First-principles data

At the r2SCAN level, monoclinic PbGe(PO₄)₂ in C2/c shows an energy offset between the first and second valence bands of 0.17 eV.
According to r2SCAN, tetragonal PmSmO₂Cl₂ in P4mm has an energy offset between the first and second valence bands of 0.00 eV.
According to r²SCAN+rVV10, triclinic C₁₆H₁₆O₅S in P-1 has an energy offset between the first and second valence bands of 0.00 eV.
At the r²SCAN+rVV10 level, RbNaS in P4/nmm shows an energy offset between the first and second valence bands of 0.00 eV.
According to r2SCAN, monoclinic cobalt diphosphide (CoP₂) in P2₁/c has an energy offset between the first and second valence bands of 0.45 eV.
At the r²SCAN+rVV10 level, monoclinic Rb₃KTl₂Br₆ in C2/m shows an energy offset between the first and second valence bands of 0.00 eV.
At the r2SCAN level, BaMgCr2O8 in P-3m1 shows an energy offset between the first and second valence bands of 0.18 eV.
According to r2SCAN, Na3NbOF6 in P212121 has an energy offset between the first and second valence bands of 0.00 eV.
At the r²SCAN+rVV10 level, monoclinic C₂H₃CuO₂ in P2₁/m shows an energy offset between the first and second valence bands of 0.00 eV.
According to r²SCAN+rVV10, orthorhombic CsNaTlAs in Imm2 has an energy offset between the first and second valence bands of 0.85 eV.
According to r2SCAN, triclinic TlTiHF₆ in P1 has an energy offset between the first and second valence bands of 1.50 eV.
At the r²SCAN+rVV10 level, rhombohedral SrPbTe₂ in R-3m shows an energy offset between the first and second valence bands of 0.35 eV.